crystal	space group	functional	result	experiment
ScCr3Se4S2	P-1	DFT-r2SCAN	density 4.71 g/cm³; energy above competing phases 23 meV/atom; cohesive energy 4.22 eV/atom	-
orthorhombic Li2MgCl4	Cmmm	DFT-r2SCAN	density 2.19 g/cm³; energy above competing phases -1 meV/atom; cohesive energy 3.55 eV/atom	-
Tc4Rh3B2C2	Fmmm	DFT-r2SCAN	density 10.00 g/cm³; energy above competing phases 295 meV/atom; cohesive energy 6.23 eV/atom; states at Fermi level 0.65 per eV per atom	-
triclinic ordered RbI3Br0.5Cl0.5	P-1	r2SCAN+rVV10	density 4.08 g/cm³; cohesive energy 2.10 eV/atom	-
trigonal potassium hexafluorotitanate	P-3m1	r2SCAN+rVV10	density 3.17 g/cm³; energy above competing phases -83 meV/atom; cohesive energy 4.92 eV/atom	density = 3.012 g/cm³ (relative density)
monoclinic LiSn2S4	C2/m	DFT-r2SCAN	density 4.04 g/cm³; energy above competing phases 81 meV/atom; cohesive energy 3.50 eV/atom; states at Fermi level 0.34 per eV per atom	-
Na2MgPb	P63/mmc	r2SCAN+rVV10	density 4.11 g/cm³; energy above competing phases -29 meV/atom; cohesive energy 2.03 eV/atom; states at Fermi level 0.02 per eV per atom	-
trigonal Mg2(CO3)I2	P321	DFT-r2SCAN	density 3.55 g/cm³; energy above competing phases 91 meV/atom; cohesive energy 4.51 eV/atom	-
rhombohedral P3NSe3	R3	r2SCAN+rVV10	density 3.63 g/cm³; energy above competing phases 134 meV/atom; cohesive energy 3.39 eV/atom	-
tetragonal CaPb2Sn	P4/mmm	DFT-r2SCAN	density 8.28 g/cm³; energy above competing phases 24 meV/atom; cohesive energy 3.13 eV/atom; states at Fermi level 0.22 per eV per atom	-
cubic distrontium germanide	Fm-3m	r2SCAN+rVV10	density 3.73 g/cm³; energy above competing phases 21 meV/atom; cohesive energy 3.29 eV/atom	-
tetragonal SrIr2BP	I4mm	r2SCAN+rVV10	density 10.04 g/cm³; energy above competing phases 82 meV/atom; cohesive energy 6.18 eV/atom; states at Fermi level 0.23 per eV per atom	-
rhombohedral Mg2CuAl3	R-3m	DFT-r2SCAN	density 3.16 g/cm³; energy above competing phases 39 meV/atom; cohesive energy 3.11 eV/atom; states at Fermi level 0.38 per eV per atom	-
orthorhombic NaMg2InS4	Cmmm	DFT-r2SCAN	density 3.41 g/cm³; energy above competing phases 34 meV/atom; cohesive energy 3.70 eV/atom	-
tetragonal Pt3CdGa2	P4/mmm	DFT-r2SCAN	density 14.81 g/cm³; energy above competing phases 95 meV/atom; cohesive energy 4.48 eV/atom; states at Fermi level 0.34 per eV per atom	-
orthorhombic Ca4AsCl5	Cmmm	DFT-r2SCAN	density 2.47 g/cm³; energy above competing phases 31 meV/atom; cohesive energy 4.18 eV/atom	-